Simulation summary

r2SCAN run on TlPdSe2 (Cmcm) finished: calculated band-gap energy = 0.00 eV